DFT results

Task: estimate the transition-state theory on optB88-vdW//r2SCAN+rVV10 result for the reaction Ru(dmbd)(CO)3 → Ru(CO)3* + dmbd* (Ru(dmbd)(CO)3 = tricarbonyl(2,3-dimethylbutadiene)ruthenium) at a full inhibitor layer of pyridine (bound by pyridine → C5H4N* + ½ H2; 4.5 per nm²) on TiN (100), bare (supercell area 1.78 nm², p_gas = 10 Pa) (remark: not checked against measurements; from a constrained structure, not a true saddle; its electronic state is in doubt; with estimated vibrations).
Answer: Arrhenius Ea of the reaction from the adsorbed state at 250 °C 5.95 eV and base-10 logarithm of the unimolecular rate constant from the adsorbed state in s⁻¹ at 250 °C -46.2

Task: estimate the transition-state theory on r2SCAN+rVV10 result for TiCl4 adsorbed on disordered RuO2 layer on Ru(0001), with 3.8 OH per nm² (a model of ruthenium's native oxide) (1.57 nm² cell, gas at 10 Pa) (remark: not checked against measurements; a structure isn't fully relaxed; one patch of a glass that a learned potential made; the reference surface relaxed to a lower form).
Answer: log10 of the fractional coverage of physisorbed or chemisorbed intact molecules in equilibrium with the gas at 250 °C, not counting reactions 0.0

Task: estimate the ωB97M-V//ωB97X-D3(BJ) result for gaseous Co(OH) (name: hydroxocobalt) (remark: not checked against measurements; spin-contaminated; not a one-electron transition, so may not be a spectrum's first strong band).
Answer: ionization energy without geometry relaxation 8.12 eV

Q: What does GGA-PBEsol give for 4-atom ruthenium cluster on the (110) surface of tantalum (most stable cluster geometry obtained, surface reaction not included) (remark: the same calculation in r2SCAN+rVV10 missed its lab check)?
A: The island binding energy per atom with respect to well-separated adatoms (> 0 if bound) is -0.05 eV, the single-atom removal energy, referenced to an isolated adatom on the surface is 0.02 eV, the energy per atom above the bulk-metal reference is 0.09 eV, the average binding energy per atom of the supported cluster, free-atom reference (positive = bound) is 7.68 eV and the fragmentation energy, N → 2 + 2 atoms, both fragments adsorbed is 0.19 eV.